Computed values

MnLa$_3$N$_5$ [I4/mcm] was studied in r2SCAN meta-GGA, where its elastic shear modulus equals 68 GPa and its Young's modulus E equals 174 GPa.
Within r²SCAN+rVV10, P3121 GeO2(10-10) on C2/m NiPS3(001) is found to have a W$_{sep}$ of 0.248 J m⁻², a shortest distance across the interface of 3.17 angstrom and an interface dipole Δ of 0.0284 eV.
SnO$_2$(100) grown on LaTaO$_4$(100) was studied in r²SCAN+rVV10 with HSE06 band edges, where its E$_v$(SnO$_2$) - E$_v$(LaTaO$_4$) equals -0.227 eV and its E$_c$(SnO$_2$) - E$_c$(LaTaO$_4$) equals -2.37 eV.
Within HSE06 with spin–orbit coupling, Al0.4375Ga0.5625N/AlN on AlN(0001) is found to have an E$_c$(AlN) - E$_c$(Al$_{0.4375}$Ga$_{0.5625}$N) of 0.896 eV, a calculated bandgap of Al$_{0.4375}$Ga$_{0.5625}$N of 4.26 eV and a calculated bandgap of AlN of 5.64 eV.
Pm-3m RbCaF3(100) on P4/nmm LaCuOS(001) was studied in r²SCAN+rVV10 with HSE06 band edges, where its E$_v$(RbCaF$_3$) - E$_v$(LaCuOS) equals -4.67 eV and its E$_c$(RbCaF$_3$) - E$_c$(LaCuOS) equals 1.19 eV.
Within r2SCAN meta-GGA, delta-tungsten carbide (partner: Ni(001)) is found to have an adhesion work on the Ni(001) surface (r2SCAN meta-GGA) of 4.97 J m⁻².
Within r²SCAN+rVV10 with HSE06 band edges, KrF$_2$(112) grown on SnF$_4$(001) is found to have an E$_v$(KrF$_2$) - E$_v$(SnF$_4$) of 1.59 eV and an E$_c$(KrF$_2$) - E$_c$(SnF$_4$) of 0.692 eV.
Within r²SCAN+rVV10, ZnO(11$\bar{2}$0) on a t-HfO$_2$(100) substrate, coincidence cell 2 is found to have a W$_{sep}$ of 1.47 J m⁻², a shortest distance across the interface of 1.84 angstrom and an interface dipole Δ of 0.954 eV.
LiZnP(110) on a BeS(110) substrate was studied in r²SCAN+rVV10, where its W$_{sep}$ equals 0.268 J m⁻², its shortest distance across the interface equals 2.31 angstrom and its interface dipole Δ equals -0.764 eV.
Within r²SCAN+rVV10, Ce(111) on a LiYF$_4$(112) substrate is found to have an interfacial distance of 2.03 angstrom.
Within r²SCAN+rVV10, NiSi(001) on a rhombohedral Ga$_2$O$_3$(01$\bar{1}$2) substrate (remark: this method failed a lab check: work of separation) is found to have a W$_{sep}$ of 1.95 J m⁻².
Within r2SCAN meta-GGA, PaYC$_3$ [P4/nmm] is found to have a V/N of 15 Å^3/atom.
Within r²SCAN+rVV10 with HSE06 band edges, KCl(100) grown on SrAgP(10$\bar{1}$4) is found to have an E$_v$(KCl) - E$_v$(SrAgP) of -5.61 eV and an E$_c$(KCl) - E$_c$(SrAgP) of 0.0366 eV.
Within r²SCAN+rVV10 with HSE06 band edges, MoSe$_2$(0001) grown on Ca$_2$AsI(0001) is found to have an E$_v$(MoSe$_2$) - E$_v$(Ca$_2$AsI) of -0.186 eV and an E$_c$(MoSe$_2$) - E$_c$(Ca$_2$AsI) of -0.889 eV.
Within r2SCAN meta-GGA, hexagonal strontium nickelate is found to have a V/N of 12 Å^3/atom.
a film of LaBi(100) on Li$_3$Sb(100) was studied in r²SCAN+rVV10 with HSE06 band edges (remark: this method failed a lab check: a barrier's change between two metals on one substrate), where its Φ$_{Bn}$ equals 1.25 eV and its Φ$_{Bp}$ equals -0.223 eV.